Calculated properties

At the r2SCAN+rVV10 level, a shorted capacitor of tetragonal (P4mm) PbZr0.5Ti0.5O3 (001) between Co-ended CoAl(001) electrodes (17 cation planes thick, ending in (Zr,Ti)O2, ordered alloy, CsCl-type CoAl strained to fit the film, abrupt single-domain model, at the interface that the polarization points toward) (remark: not checked against measurements) shows a Zr(film)–Co(electrode) contacts per unit interface area of 12.6 per nm², a shortest distance from a film zirconium atom to an electrode cobalt atom of 2.65 angstrom, a mean separation of film Zr and electrode Co atoms in contact across the interface of 2.65 angstrom, a Zr(film)–Al(electrode) contacts per unit interface area of 3.1 per nm², a shortest distance from a film zirconium atom to an electrode aluminum atom of 3.01 angstrom and a mean separation of film Zr and electrode Al atoms in contact across the interface of 3.01 angstrom.